A neutral I vacancy (2-fold site) in Zr6CI12 [R-3] (38-atom cell, from the pure elements) was studied in r²SCAN+rVV10, where its formation energy E_f equals 3.33 eV.